Computed values

Compound & Space group & Case & Method & Remark & Result \\
\hline
InGaZnO$_{4}$ & #10 & antisite Ga on the Zn sublattice complexed with a missing O atom, cation-ordered cell, O site with 3 In + 1 Zn neighbours and average bond length 2.12 Å, M = 0 μB at charge +3, M = 1 μB at charge +2 & HSE06 & one charge is never the lowest (negative U); the pair isn't bound at some charges; from an extrapolated curve; such barriers missed their lab check, and real ones can be far lower & classical barrier to electron trapping by the defect in charge state +3, from configuration-coordinate curves 0.01 eV; non-radiative electron-capture barrier by Marcus theory, starting from charge state +3 0.02 eV; non-radiative hole-capture barrier by Marcus theory, starting from charge state +2 0.70 eV \\
ZnO & - & N dopant on an O site, M$_{tot}$ = 1 μ_B at q = 0, M$_{tot}$ = 0 μ_B at q = -1 & DD-r2SCAN & this level is far from its measurements; such barriers missed their lab check, and real ones can be far lower & classical barrier to electron trapping by the defect in charge state 0, from configuration-coordinate curves 0.07 eV; non-radiative electron-capture barrier by Marcus theory, starting from charge state 0 0.11 eV; non-radiative hole-capture barrier by Marcus theory, starting from charge state -1 0.39 eV \\
alpha-quartz SiO$_{2}$ & - & Na interstitial defect, spin state with total moment 1 μB for defect charge 0 and 0 μB for defect charge -1, metastable form of the defect at charge 0 & DD-r2SCAN & one charge is never the lowest (negative U); such barriers missed their lab check, and real ones can be far lower & classical barrier to electron trapping by the defect in charge state 0, from configuration-coordinate curves 0.16 eV; non-radiative electron-capture barrier by Marcus theory, starting from charge state 0 0.02 eV; non-radiative hole-capture barrier by Marcus theory, starting from charge state -1 1.99 eV \\
4H-SiC & - & Mo dopant on a Si site, Si_k site, net magnetic moment 0 μB when the charge is +2 and 1 μB when it is +1 & DD-r2SCAN & such barriers missed their lab check, and real ones can be far lower & classical h⁺ capture barrier (CCD curve crossing, q$_{initial}$ = +1) 0.07 eV; non-radiative hole-capture barrier by Marcus theory, starting from charge state +1 0.07 eV \\
diamond cubic Si & Fd-3m & As on Si's site next to C on Si's site, net spin 0 μB at charge +1 and 1 μB at charge 0 & HSE06 & the pair isn't bound at some charges; from an extrapolated curve; such barriers missed their lab check, and real ones can be far lower & classical barrier to electron trapping by the defect in charge state +1, from configuration-coordinate curves 0.00 eV; non-radiative electron-capture barrier by Marcus theory, starting from charge state +1 0.00 eV; non-radiative hole-capture barrier by Marcus theory, starting from charge state 0 0.00 eV \\
beta-Si$_{3}$N$_{4}$ & - & antisite Si on the N sublattice, 3-fold Si-coordinated N site, mean distance 1.73 Å, total magnetic moment 1 μB for q = 0 and 0 μB for q = -1, metastable configuration for q = -1 & HISS & one charge is never the lowest (negative U); such barriers missed their lab check, and real ones can be far lower & classical barrier to electron trapping by the defect in charge state 0, from configuration-coordinate curves 0.38 eV; non-radiative electron-capture barrier by Marcus theory, starting from charge state 0 0.37 eV \\
monoclinic HfO$_{2}$ & - & Au dopant on a Hf site, M$_{tot}$ = 1 μ_B at q = -2, M$_{tot}$ = 0 μ_B at q = -3 & HISS & it has rearranged away from the named sites; the carrier changes its orbital on the way; one vibration describes it poorly; such barriers missed their lab check, and real ones can be far lower & classical barrier to electron trapping by the defect in charge state -2, from configuration-coordinate curves 0.18 eV; non-radiative electron-capture barrier by Marcus theory, starting from charge state -2 0.00 eV \\
GaN & - & F interstitial defect, M$_{tot}$ = 1 μ_B at q = 0, M$_{tot}$ = 0 μ_B at q = -1 & HSE06 & one charge is never the lowest (negative U); such barriers missed their lab check, and real ones can be far lower & classical barrier to electron trapping by the defect in charge state 0, from configuration-coordinate curves 0.14 eV \\
monoclinic Ga$_{2}$O$_{3}$ & - & N interstitial defect, spin state with total moment 1 μB for defect charge +2 and 2 μB for defect charge +1, metastable form of the defect at charge +2 & HSE06 & the host also self-traps holes; such barriers missed their lab check, and real ones can be far lower & classical h⁺ capture barrier (CCD curve crossing, q$_{initial}$ = +1) 0.01 eV; non-radiative hole-capture barrier by Marcus theory, starting from charge state +1 0.01 eV \\
GaAs & - & Si dopant on a Ga site complexed with a missing As atom, spin state with total moment 0 μB for defect charge +2 and 1 μB for defect charge +1, metastable form of the defect at charge +2 & HSE06 & one charge is never the lowest (negative U); the pair isn't bound at some charges; one vibration describes it poorly; such barriers missed their lab check, and real ones can be far lower & classical h⁺ capture barrier (CCD curve crossing, q$_{initial}$ = +1) 0.05 eV \\
diamond-cubic Ge & Fd-3m & vacancy of Ge next to interstitial F, net spin 1 μB at charge 0 and 2 μB at charge -1 & HISS & the spin is unsure; from an extrapolated curve; such barriers missed their lab check, and real ones can be far lower & classical h⁺ capture barrier (CCD curve crossing, q$_{initial}$ = -1) 0.32 eV \\
sinoite (Si$_{2}$N$_{2}$O) & - & missing O atom, M$_{tot}$ = 1 μ_B at q = -1, M$_{tot}$ = 0 μ_B at q = -2 & r²SCAN & a lower electronic state was found; such barriers missed their lab check, and real ones can be far lower & classical barrier to electron trapping by the defect in charge state -1, from configuration-coordinate curves 0.33 eV; non-radiative electron-capture barrier by Marcus theory, starting from charge state -1 0.31 eV \\
monoclinic ZrO$_{2}$ & - & Te dopant on an O site, O site with Zr coordination number 3 and average bond distance 2.09 Å, supercell moment 0 μB for charge +8, 1 μB for charge +7 & r²SCAN & it has rearranged away from the named sites; one charge is never the lowest (negative U); an unsure charge correction; one vibration describes it poorly; the host also self-traps holes; such barriers missed their lab check, and real ones can be far lower & classical h⁺ capture barrier (CCD curve crossing, q$_{initial}$ = +7) 0.28 eV; non-radiative hole-capture barrier by Marcus theory, starting from charge state +7 0.14 eV \\
zinc-blende Si$_{0.5}$Ge$_{0.5}$ & #216 & B interstitial defect, alloy with ordered site occupancy, spin-only moment 0 μ_B at charge state +1, 1 μ_B at charge state 0, higher-energy metastable configuration at charge state 0 & DD-r2SCAN & one charge is never the lowest (negative U); such barriers missed their lab check, and real ones can be far lower & classical h⁺ capture barrier (CCD curve crossing, q$_{initial}$ = 0) 0.02 eV \\
AlN & - & missing N atom, M$_{tot}$ = 0 μ_B at q = +1, M$_{tot}$ = 1 μ_B at q = 0 & HSE06 & the carrier changes its orbital on the way; from an extrapolated curve; such barriers missed their lab check, and real ones can be far lower & classical barrier to electron trapping by the defect in charge state +1, from configuration-coordinate curves 0.05 eV \\
bixbyite In$_{2}$O$_{3}$ & #206 & Cu dopant on an In site, 6-fold O-coordinated In site, mean distance 2.19 Å, total magnetic moment 2 μB for q = 0 and 1 μB for q = -1, metastable configuration for q = 0 & r²SCAN & the host also self-traps holes; from an extrapolated curve; such barriers missed their lab check, and real ones can be far lower & classical h⁺ capture barrier (CCD curve crossing, q$_{initial}$ = -1) 0.13 eV \\